- LuVMo2 (space group P2/m): GGA-PBEsol mean bond length between the Lu site and its 14 nearest neighbours 3.002 Å